C<sub>6</sub>H<sub>7</sub>ClN<sub>2</sub>O<sub>2</sub> (space group P-1) by r²SCAN+rVV10 → electron effective mass at 4° from [011] 2.1 m_e, electron effective mass at 15° from [01−1] 4.7 m_e, effective mass of electrons at an angle of 6° to the normal of the (100) plane 13 m_e
In<sub>2</sub>SrSe<sub>4</sub> (space group Fddd) by r²SCAN+rVV10 → electron effective mass along the a axis 0.15 m_e, conduction-band effective mass along b 0.33 m_e, electron effective mass along the c axis 0.33 m_e
Li3YBr4Cl2 (space group C2) by r²SCAN+rVV10 → effective electron mass at 19° to the a direction 1.5 m_e, conduction-band effective mass along b 1.8 m_e, electron effective mass at 19° from c* 1.9 m_e
BaZnO2 (space group Cmcm) by DFT-r2SCAN → electron effective mass along the a axis 0.32 m_e, electron effective mass along the c axis 0.38 m_e, conduction-band effective mass along b 0.41 m_e
RaSiP<sub>2</sub>O<sub>8</sub> (space group C2/m) by DFT-r2SCAN → electron effective mass at 21° from the c axis 0.53 m_e, electron effective mass perpendicular to that direction 0.47 m_e
Cu<sub>6</sub>Y<sub>2</sub>Sr<sub>2</sub>Ba<sub>2</sub>O<sub>13</sub> (space group Fmm2) by DFT-r2SCAN → conduction-band effective mass along b 0.65 m_e, electron effective mass along the a axis 2.0 m_e, electron effective mass along the c axis 50 m_e
Y<sub>2</sub>SrSe<sub>4</sub> (space group Pnma) by r²SCAN+rVV10 → conduction-band effective mass along b 0.30 m_e, electron effective mass along the c axis 0.71 m_e, electron effective mass along the a axis 1.1 m_e
IrMg<sub>3</sub>H<sub>5</sub> (space group C2) by DFT-r2SCAN → effective mass of electrons at an angle of 2° to the normal of the (100) plane 0.37 m_e, conduction-band effective mass along b 0.58 m_e, electron effective mass at 2° from the c axis 0.83 m_e
Na3Nd2HoSe6 (space group C2/m) by r²SCAN+rVV10 → electron effective mass along the a axis 0.45 m_e, conduction-band effective mass along b 0.45 m_e, electron effective mass perpendicular to the ab plane 0.63 m_e
BaP2 (space group C2/m) by r²SCAN+rVV10 → electron effective mass at 12° from the c axis 0.33 m_e, conduction-band effective mass along b 0.80 m_e, effective mass of electrons at an angle of 12° to the normal of the (100) plane 1.8 m_e
Al<sub>2</sub>CdTe<sub>3</sub>Se (space group P1) by r²SCAN+rVV10 → electron effective mass at 5° from [110] 0.18 m_e, electron effective mass at 6° from [1−10] 0.23 m_e, electron effective mass at 3° from c* 0.46 m_e
(NH<sub>4</sub>)<sub>2</sub>C<sub>4</sub>O<sub>4</sub> (space group P2<sub>1</sub>/c) by r²SCAN+rVV10 → electron effective mass along the a axis 2.2 m_e, conduction-band effective mass along b 17 m_e